First-principles data

We ran r²SCAN on tetragonal SnRaLiNaSe$_4$ (I$\bar{4}$, no. 82) and found that its threshold energy for strong absorption (10 per micrometer) is 2.944 eV, its reflectance at 589 nm is 19.12 %, its index of refraction at 589 nm is 2.554, its extinction coefficient k at 589 nm is 0.000, its index of refraction at 193 nm is 1.995 and its extinction coefficient k at 193 nm is 1.678.
We ran MN12-L on rhombohedral silver bismuth selenide (at 6 GPa) and found that its threshold energy for strong absorption (10 per micrometer) is 1.619 eV, its reflectance at 589 nm is 57.31 %, its index of refraction at 589 nm is 6.492, its extinction coefficient k at 589 nm is 2.168, its index of refraction at 193 nm is 1.123 and its extinction coefficient k at 193 nm is 1.618.
We ran evGW@r2SCAN on 4H-zinc sulfide (+0.5% biaxial strain in the (11-20) plane) and found that its threshold energy for strong absorption (10 per micrometer) is 5.145 eV, its reflectance at 589 nm is 15.12 %, its index of refraction at 589 nm is 2.272, its extinction coefficient k at 589 nm is 0.000, its index of refraction at 193 nm is 3.146 and its extinction coefficient k at 193 nm is 0.901. When unstrained ZnS (phase not stated) is measured, the refractive index is 2.368 (single crystal, at 589.3 nm, 300 K).
We ran mBJ on trigonal selenium (remark: doubtful: the result may owe much to the strain of another method's geometry) and found that its threshold energy for strong absorption (10 per micrometer) is 2.290 eV.
We ran CAM-B3LYP on orthorhombic Cd$_2$Sn$_2$S$_3$Se (Pmm2, no. 25) and found that its threshold energy for strong absorption (10 per micrometer) is 4.352 eV, its reflectance at 589 nm is 15.97 %, its index of refraction at 589 nm is 2.331, its extinction coefficient k at 589 nm is 0.000, its index of refraction at 193 nm is 2.814 and its extinction coefficient k at 193 nm is 0.804.
When cubic FeYb$_2$H$_6$ (Fm$\bar{3}$m, no. 225) is calculated with r²SCAN, the threshold energy for strong absorption (10 per micrometer) is 4.437 eV, the reflectance at 589 nm is 14.84 %, the index of refraction at 589 nm is 2.253, the extinction coefficient k at 589 nm is 0.001, the index of refraction at 193 nm is 1.974 and the extinction coefficient k at 193 nm is 1.723.
We ran HSE06 on tetragonal CuPN$_2$ (I$\bar{4}$2d, no. 122) (-1.2% biaxial strain in the (001) plane) and found that its threshold energy for strong absorption (10 per micrometer) is 4.825 eV, its reflectance at 589 nm is 14.81 %, its index of refraction at 589 nm is 2.251, its extinction coefficient k at 589 nm is 0.000, its index of refraction at 193 nm is 2.546 and its extinction coefficient k at 193 nm is 0.752.
When monoclinic Li$_2$Na$_2$Rb$_2$SbP (Pm, no. 6) is calculated with PBEsol, the threshold energy for strong absorption (10 per micrometer) is 1.757 eV, the reflectance at 589 nm is 35.35 %, the index of refraction at 589 nm is 3.541, the extinction coefficient k at 589 nm is 1.135, the index of refraction at 193 nm is 0.883 and the extinction coefficient k at 193 nm is 0.984.
We ran QSGW on tetragonal GeCO$_4$ (I$\bar{4}$, no. 82) and found that its threshold energy for strong absorption (10 per micrometer) is 10.15 eV, its reflectance at 589 nm is 5.044 %, its index of refraction at 589 nm is 1.579, its extinction coefficient k at 589 nm is 0.000, its index of refraction at 193 nm is 1.671 and its extinction coefficient k at 193 nm is 0.000.
When cubic potassium hexachlororhenate is calculated with WC (remark: not the ground state), the threshold energy for strong absorption (10 per micrometer) is 2.806 eV, the reflectance at 589 nm is 14.05 %, the index of refraction at 589 nm is 2.199, the extinction coefficient k at 589 nm is 0.000, the index of refraction at 193 nm is 1.985 and the extinction coefficient k at 193 nm is 0.586.
When rhombohedral NbCu$_3$Se$_3$Te (R3m, no. 160) is calculated with mBJ, the threshold energy for strong absorption (10 per micrometer) is 2.040 eV, the reflectance at 589 nm is 36.27 %, the index of refraction at 589 nm is 3.900, the extinction coefficient k at 589 nm is 0.684, the index of refraction at 193 nm is 1.977 and the extinction coefficient k at 193 nm is 1.518.
We ran rev-vdW-DF2 on monoclinic PdTeO$_3$ (P2$_1$/m, no. 11) (+1% biaxial strain in the (001) plane) and found that its threshold energy for strong absorption (10 per micrometer) is 1.718 eV, its reflectance at 589 nm is 28.51 %, its index of refraction at 589 nm is 3.016, its extinction coefficient k at 589 nm is 0.865, its index of refraction at 193 nm is 1.649 and its extinction coefficient k at 193 nm is 1.522.